DFT results

## AlAuS2(110) surface (space group P2/c, no. 13), slab thickness = 6.3 Å
PET-OMAD-S (machine-learned potential) results
surface energy: 0.50 J/m²

## ZrV4Ru5 (space group P4/mmm), neutral Zr vacancy, 40-atom cell
HISS results
density of states within about 0.4 eV of the Fermi level: 0.807 states/eV per atom

## AlCuRh2(110) surface (space group Fm-3m, no. 225), slab thickness = 6.3 Å
PBEsol results
surface energy: 2.19 J/m²

## CoPt(110) surface (space group P4/nmm, no. 129), slab thickness = 7.6 Å
HSE06 results
remark: doubtful: the cells may be in different spin or electronic states, so their differences needn't come from the stated change
net magnetic moment: 1.25 μB per atom

## AgCoTi4(110) surface (space group P4/mmm, no. 123), slab thickness = 8.3 Å
r2SCAN+rVV10 results
density of states within about 0.2 eV of the Fermi level: 0.865 states/eV per atom
spin polarisation near the Fermi level: -4.73 %
largest spin moment on one atom: 1.270 μB

## Pt7Sn3 (space group C2/m), (100) surface, 15.2 Å film
HSE06 results
theoretical band gap: 0.00 eV

## As4HgMgSi2 (space group I-4, no. 82)
PBEsol+D3(BJ) results
theoretical widest gap near the Fermi level: 0.706 eV
theoretical gap between filled and empty levels: 0.706 eV

## Ga7P5Sb2 (space group Cm, no. 8), In_Ga (site 3 of 7), on 1 of 21 sublattice sites
PBEsol results
theoretical gap between filled and empty levels: 0.000 eV

## Sr4Zn (space group I4/mmm, no. 139), Ga_Zn, on 1 of 5 sublattice sites
PET-OMat-S (machine-learned potential) results
substitution energy: -0.39 eV

## rhombohedral DyFO(0001) surface, slab thickness = 6.3 Å
PBEsol+SOC results
density of states within about 0.2 eV of the Fermi level: 2.411 states/eV per atom
largest spin moment on one atom: 4.737 μB
largest orbital moment on one atom, in size: 2.666 μB

## BaPtTi (space group P4/nmm, no. 129)
r2SCAN results
formation energy: -0.66 eV per atom

## MgInBi (space group Pnma), neutral In-on-Bi antisite, 24-atom cell
PBEsol results
density of states within about 0.4 eV of the Fermi level: 0.339 states/eV per atom

## AgCoCu5 (space group R3m, no. 160)
r2SCAN results
net magnetic moment: 0.26 μB per atom

## Se3Tl2(010) surface (space group C2/c, no. 15), slab thickness = 6.3 Å
WC results
ionization potential: 4.50 eV

## F2O3Te2 (space group P-1, no. 2)
r2SCAN+D3(BJ) results
theoretical band gap: 3.82 eV

## Al8Ge (space group I4/mmm, no. 139), neutral V_Al (next to 10 Al and 2 Ge), 27-atom supercell
r2SCAN results
density of states within about 0.4 eV of the Fermi level: 0.394 states/eV per atom

## Ag5Sn2 (space group P-1, no. 2), Zn_Ag (next to 8 Ag and 4 Sn), on 1 of 20 sublattice sites
WC results
remark: doubtful: it includes the strain energy of another functional's geometry
substitution energy: 0.12 eV

## Rb2CdZn2S4 (space group C2/m)
r2SCAN+D4 results
mean electron effective mass: 0.27 electron masses

## NbRuCoNi (space group Pmmm), neutral Nb vacancy, 32-atom cell, from the pure elements
PBEsol results
formation energy: 4.21 eV

## AsRb3S4 (space group I-43m, no. 217)
HSE06 results
mean electron effective mass: 0.50 electron masses

## SrLa3Pd4As4 (space group C2/m)
r2SCAN results
volume: 22.7 Å³ per atom

## Ag3Co5 (space group P1, no. 1), Cd_Ag (next to 6 Ag and 6 Co), on 1 of 12 sublattice sites
HSE06 results
remark: doubtful: it includes the strain energy of another functional's geometry
substitution energy: -0.19 eV

## Co2FeNi(110) surface (space group P4mm, no. 99), slab thickness = 5.2 Å
PBEsol results
work function: 4.81 eV

## CuIr2La2(100) surface (space group Immm, no. 71), slab thickness = 4.3 Å
r2SCAN results
mean distance to the nearest neighbour: 2.583 Å
distance between the film's outermost nuclei: 2.971 Å
shortest distance between two atoms: 2.419 Å

## Fe2Pt2Ni5 (space group C2/m), (001) surface, 18.7 Å film
PBEsol results
density of states within about 0.2 eV of the Fermi level: 1.083 states/eV per atom
spin polarisation near the Fermi level: -66.02 %
largest spin moment on one atom: 2.946 μB

## Ni3Se4V (space group P-43m, no. 215), Ta_V, on 1 of 4 sublattice sites
r2SCAN results
density of states within about 0.4 eV of the Fermi level: 0.845 states/eV per atom

## FeMnS2 (space group P-4m2, no. 115)
rVV10 results
remark: doubtful
bulk modulus: 32 GPa

## AsInS3, atomically thin sheet
HSEsol results
electron affinity: 4.52 eV

## Cu2GeO4 (space group C2/c, no. 15), Cr_Ge, on 1 of 4 sublattice sites
LDA+U results
theoretical gap between filled and empty levels: 0.372 eV

## AlLa2Pt(11-20) surface (space group R3m, no. 160), slab thickness = 13.6 Å
HSE06 results
density of states within about 0.2 eV of the Fermi level: 0.647 states/eV per atom

## LuAlC (space group P21/m)
HSE06 results
theoretical band gap: 0.00 eV

## CuO8P2Zn2(001) surface (space group P-1, no. 2), slab thickness = 18.4 Å
r2SCAN results
ionization potential: 7.59 eV